DFT results

We ran rev-vdW-DF2 on the reaction Mo((CH3)3CNH)((CH3)3CN)(NH2)* → Mo((CH3)3CN)(NH2)* + (CH3)3CNH* on Mo/N-terminated β-Mo2N(001) (remark: the program warned about an electronic state) and found that its molybdenum-nitrogen distance in the activated complex (bond being broken) is 3.08 Å, its abs(ν_imag) at the TS, rigid slab is 93 cm^-1, its net adsorbate charge at the transition state from Bader analysis is -0.99 e and its ZPE(TS) − ZPE(reactant state) is -0.06 eV. We ran rev-vdW-DF2 on Mo(CO)2(NO)(a) → Mo(CO)2(a) + NO(a) on the molybdenum (111) surface and found that its molybdenum-nitrogen distance in the activated complex (bond being broken) is 2.64 Å, its abs(ν_imag) at the TS, rigid slab is 64 cm^-1, its net adsorbate charge at the transition state from Bader analysis is -2.60 e and its ZPE(TS) − ZPE(reactant state) is 0.00 eV.